Crystal; Symmetry; Theory; Magnetization M [μ_B/atom]
monoclinic Hf3ZrN; Cm; r²SCAN+rVV10; 0.00
half-Heusler HfPtSn; -; r²SCAN+rVV10; 0.00
cubic calcium scandate; Fd-3m; r2SCAN; 0.00
monoclinic Ca2Y2Al4O11; Cm; r2SCAN; 0.00